Computed values

1. gas-phase reaction Ir(EtCp)(cod) + HF → IrF(cod) + EtCpH, cod: 1,5-cyclooctadiene: PBE0-D3(BJ) (remark: not checked against measurements; the saddle lies below the separated products; the barrier from the reactants' complex may be much higher) enthalpy of activation at 298 K (one step, relative to separated reactants) 95.8 kJ/mol, activation entropy ΔS‡ at 298 K and 1 bar, elementary step, referenced to the isolated reactants -143 J/(mol K)